- MgBe₇S₅Se₃ [P3m1, No. 156]: r2SCAN0+SOC volume 16.3 Å³/atom
- Pb₃CdTe₄ [Pmmm, No. 47], ε_biax = -1% in the (001) plane: GFN1-xTB (tight binding) (remark: without LO-TO splitting) highest zone-center phonon frequency 156 cm-1
- Mg₂ZnS₂Se [Cmc2₁, No. 36]: HSE formation energy -1.32 eV/atom
- Mg₂CdZn₃Te₆ [P3m1, No. 156]: PET-OMat-S (machine-learned potential) volume 32.3 Å³/atom
- ScBiV2O8 [I-4m2]: SG4 hole mass (harmonic mean over directions) 1.085 m_e
- LaSr₂Ca₃ [P4/mmm, No. 123]: GGA-PBEsol density 2.808 g/cm³, mean distance to the nearest neighbour 3.843 Å, lattice constant a 3.962 Å, lattice constant c 16.36 Å, mean distance from the La site to its 14 nearest neighbours 4.018 Å
- Ra2ZnWO6 [Fm-3m]: GGA-PBEsol hole mass (harmonic mean over directions) 0.947 m_e, shear modulus (Hill average) 51.14 GPa, Young's modulus (Hill average) 136.3 GPa, elastic constant C11 167.2 GPa, elastic constant C12 119.7 GPa
- BaHfV₂O₈ [P3̄m1, No. 164]: HSE formation energy -3.04 eV/atom
- Rh₂AgIn₃ [P4/mmm, No. 123]: r²SCAN density of states within about 0.2 eV of the Fermi level 0.398 states/eV per atom, Drude plasma energy (mean over directions) 5.235 eV, Drude plasma energy (in the basal plane) 4.954 eV, Drude plasma energy (along c) 5.757 eV, resistivity times mean free path, ρλ (mean over directions) 13.76 10⁻¹⁶ Ω m², resistivity times mean free path, ρλ (in the basal plane) 15.08 10⁻¹⁶ Ω m²
- AuInGa₂ [P4/mmm, No. 123]: HSE volume 20.1 Å³/atom
- IrRhP2S2 [P21]: HSE density 7.824 g/cm³, mean distance to the nearest neighbour 2.214 Å, lattice constant a 5.633 Å, lattice constant b 5.633 Å, lattice constant c 5.633 Å, β of the conventional cell 90.01 °
- SrCaAl2 [Amm2]: HSE computed band gap 0.00 eV
- C49 titanium disilicide [Cmcm, No. 63], +4.5% [001] uniaxial strain: GGA-PBEsol lowest optical phonon at the zone centre (negative if imaginary) 186.9 cm⁻¹
- BaCaTe₂ [P4/mmm, No. 123]: AFQMC cohesive energy 4.028 eV/atom
- CdZn3TeSe3 [Pm]: HSE computed band gap 1.71 eV
- NiAuCu₂ [R3m, No. 160]: GGA-PBEsol (remark: without LO-TO splitting) highest zone-center phonon frequency 270 cm-1
- Na2AgP [Cmcm]: GGA-PBEsol bulk modulus 34 GPa
- Sc₆Pt₄AlGa [C2/m, No. 12]: AM05 (remark: doubtful: it includes the strain energy of another functional's geometry) energy of mixing from Sc3Pt2Al and Sc3Pt2Ga in the Immm structure 0.932 meV/atom
- Ca₄N₂HCl [R3̄m, No. 166]: HSE elastic constant C33 92.09 GPa, elastic constant C44 30.76 GPa, Poisson's ratio (Hill average) 0.218, longitudinal speed of sound in a polycrystal 6.481 km/s, transverse speed of sound in a polycrystal 3.894 km/s, elastic Debye temperature 493.4 K
- SbN₉ [R3̄, No. 148], 8 GPa: rVV10 volume 11.8 Å³/atom
- CmPt2 [Fd-3m]: DFT-LDA net magnetic moment 2.29 μB/atom
- chalcopyrite copper indium sulfide, ε_biax = -3% in the (001) plane: vdW-DF-cx energy relative to the unstrained cell 8.767 meV/atom, mean in-plane stress, positive in tension -2.229 GPa
- Ca₂AgAs [Fm3̄m, No. 225]: DFT-LDA (remark: doubtful: it includes the strain energy of another functional's geometry) formation energy -0.76 eV/atom
- MgNb₂Ni₃ [P4/mmm, No. 123], ε_biax = +1.6% in the (001) plane: r²SCAN (remark: without LO-TO splitting) highest zone-center phonon frequency 289 cm-1
- W₂CrSe₄Te₂ [P3m1, No. 156], -3.6% [0001] uniaxial strain: r2SCAN+rVV10 (remark: not the ground state; doubtful) mean transverse strain 0.205 %
- ZrZnSn₂ [P4/mmm, No. 123], fixed ZrZnAl₂ cell: HSE density of states within about 0.2 eV of the Fermi level 0.379 states/eV per atom, mean Fermi velocity 7.878 10⁵ m/s
- SrH2PbO2BrCl [Cm]: PET-OMat-S (machine-learned potential) volume 19.6 Å³/atom
- Cs₄AuCl₃ [Pm3̄m, No. 221]: MACE-MPA-0 (machine-learned potential) shear modulus (Hill average) 5.06 GPa, Young's modulus (Hill average) 13.29 GPa, elastic constant C11 23.45 GPa, elastic constant C12 6.06 GPa, elastic constant C44 3.46 GPa, highest zone-centre vibration of the computed cell 107.0 cm⁻¹
- In₃AlP₂As₂ [Pmm2, No. 25]: r²SCAN formation energy -0.44 eV/atom
- YTiBr₂Cl₄ [P1, No. 1]: HSE06+D3(BJ) (remark: doubtful) hole mass (harmonic mean over directions) 5.791 m_e
- In₅GaAs₆ [P4̄m2, No. 115], fixed In₅GaP₆ cell: B3PW91 computed smallest direct gap 1.374 eV
- TiSi₅C₆ [P3m1, No. 156]: GGA-PBEsol shear modulus (Hill average) 108.0 GPa, Young's modulus (Hill average) 276.4 GPa, elastic constant C11 435.8 GPa, elastic constant C12 112.3 GPa, elastic constant C13 83.90 GPa